Calculated properties

| crystal | case | theory | remark | result |
|---|---|---|---|---|
| AlH2(acac)(ads) → AlH2(ads) + acac(ads) on Mo(110) | acac: acetylacetonate | rev-vdW-DF2 | DFT didn't follow the whole path | transition-state Al–O bond length for the bond being broken 2.98 Å; ν_imag of the transition state (magnitude, slab frozen) 69 cm-1; q_Bader(ads) at the TS -1.50 e; ZPE difference between transition state and initial state -0.02 eV |
| the reaction AlH2(hfac)* → AlH2* + hfac* on Ru(0001) | hfac: hexafluoroacetylacetonate | rev-vdW-DF2 | - | transition-state Al–O bond length for the bond being broken 3.07 Å; ν_imag of the transition state (magnitude, slab frozen) 62 cm-1; q_Bader(ads) at the TS -0.60 e; ZPE difference between transition state and initial state -0.03 eV |
| reaction Al(CH3CH(CH2)CH3)(acac)* → Al(CH3CH(CH2)CH3)* + acac* on Al-terminated RuAl(100) | acac: acetylacetonate | rev-vdW-DF2 | DFT didn't follow the whole path | transition-state Al–O bond length for the bond being broken 2.81 Å; ν_imag of the transition state (magnitude, slab frozen) 149 cm-1; q_Bader(ads) at the TS -1.57 e; ZPE difference between transition state and initial state -0.05 eV |
| reaction Al(C2H5)(dmap)* → Al(C2H5)* + dmap* on Al-terminated θ-CuAl2(001) | dmap: 1-dimethylamino-2-propoxide | rev-vdW-DF2 | DFT didn't follow the whole path | transition-state Al–O bond length for the bond being broken 2.55 Å; ν_imag of the transition state (magnitude, slab frozen) 104 cm-1; ZPE difference between transition state and initial state -0.03 eV |
| elementary step Al(acac)(CH3CH(CH2)CH3)2* → Al(CH3CH(CH2)CH3)2* + acac* over CoAl(110) with mixed Al/Co termination | acac: acetylacetonate | rev-vdW-DF2 | the program warned about an electronic state; DFT didn't follow the whole path | transition-state Al–O bond length for the bond being broken 1.90 Å; ν_imag of the transition state (magnitude, slab frozen) 64 cm-1; q_Bader(ads) at the TS -1.32 e; ZPE difference between transition state and initial state -0.06 eV |
| the reaction Al(N(CH3)2)2(acac)* → Al(N(CH3)2)2* + acac* on Al/Rh-terminated RhAl(110) | acac: acetylacetonate | rev-vdW-DF2 | the saddle has no imaginary mode on a rigid slab; the barrier may be too low, as DFT didn't follow the whole path; a much lower path may exist | transition-state Al–O bond length for the bond being broken 2.26 Å; q_Bader(ads) at the TS -0.81 e; ZPE difference between transition state and initial state -0.07 eV |
| the reaction AlH(acac)* → AlH* + acac* on Ir(111) | acac: acetylacetonate | rev-vdW-DF2 | the barrier may be far too high, as the path may not begin at the reactant's lowest pose; DFT didn't follow the whole path | transition-state Al–O bond length for the bond being broken 2.57 Å; ν_imag of the transition state (magnitude, slab frozen) 119 cm-1; q_Bader(ads) at the TS 0.93 e; ZPE difference between transition state and initial state -0.09 eV |
| reaction Al(CH3CH(CH3)O)(N(CH3)2)2* → Al(N(CH3)2)2* + CH3CH(CH3)O* on Al-terminated γ-TiAl(110) | - | rev-vdW-DF2 | - | transition-state Al–O bond length for the bond being broken 2.97 Å; ν_imag of the transition state (magnitude, slab frozen) 138 cm-1; q_Bader(ads) at the TS -1.66 e; ZPE difference between transition state and initial state -0.05 eV |
| reaction Al(CH3CH(CH3)O)(N(CH3)2)* → Al(N(CH3)2)* + CH3CH(CH3)O* on Al-terminated Al3Ti(110) | - | rev-vdW-DF2 | - | transition-state Al–O bond length for the bond being broken 2.62 Å; ν_imag of the transition state (magnitude, slab frozen) 147 cm-1; q_Bader(ads) at the TS -1.28 e; ZPE difference between transition state and initial state -0.03 eV |